Q: What does HSE06 on r2SCAN+rVV10 geometries give for antipolar orthorhombic (Pbca) Hf0.5Zr0.5O2 with Mg on 3.12% of the cation sites and compensating vacancies on 1.56% of the O sites (clamped to the polar phase's (001) plane at -3% biaxial strain, in its own lowest orientation, one quasi-random Zr16Hf15MgO63 cell) (remark: not checked against measurements)?
A: The calculated band gap (counting any defect levels) is 5.48 eV.